| crystal | space group | system | method | remark | Si-29 contact hyperfine constant [MHz] | ²⁹Si anisotropic hyperfine parameter b (with A∥ = a + 2b) [MHz] |
|---|---|---|---|---|---|---|
| 4H-SiC | P6_3mc, hexagonal | Al-Mg pair (Al_Si–Mg_Si), 4H polytype, charge 0, spin 3/2, on the hexagonal site of Si and the quasi-cubic site of Si, about Cs symmetry, nucleus: Si with 4 C at 1.85 to 1.89 Å, 3.84 Å from the atom with the most spin, mean of 4 alike | PBEsol on HSE06 geometries | the isotropic part lacks core polarization | 6.17 | -0.41 |
| diamond cubic Si | - | Bi-vacancy pair (Bi_Si–V_Si), charge +1, spin 1, about Cs symmetry, nucleus: Si with 4 Si at 2.35 to 2.36 Å, 5.89 Å from the atom with the most spin, mean of 2 alike | HSE06 | the ground state is unsure; the isotropic part lacks core polarization | -5.10 | -0.88 |